## Bi3AuZr5 (space group P63/mcm, no. 193)
r²SCAN results
Fermi-level DOS including spin-orbit effects: 0.41 per eV per atom

## Fe6TaHf5 (space group Cmmm, no. 65)
r²SCAN results
Fermi-level DOS including spin-orbit effects: 0.34 per eV per atom
binding energy per atom relative to free atoms (SOC included): 5.57 eV/atom

## Al2GaRu2NiHf3 (space group Amm2, no. 38)
r²SCAN results
Fermi-level DOS including spin-orbit effects: 0.54 per eV per atom

## RhIr7 (space group Fm-3m)
r²SCAN results
Fermi-level DOS including spin-orbit effects: 0.93 per eV per atom
binding energy per atom relative to free atoms (SOC included): 6.26 eV/atom